optB88-vdW gives the magnesium niobium telluride Mg2NbTe2 in P63/mmc (at the lattice parameters of Mg2SbTe2) (remark: doubtful) a density of states within about 0.2 eV of the Fermi level of 1.740 states/eV per atom.
GGA-PBE gives manganese monoarsenide in P63/mmc a density of states within about 0.2 eV of the Fermi level of 0.678 states/eV per atom, a mean Fermi velocity of 3.458 10⁵ m/s, a spin polarisation near the Fermi level of -16.62 % and a largest spin moment on one atom of 2.585 μB. In experiments on it, the ordered moment is 3.4 μB (NiAs type, for Mn).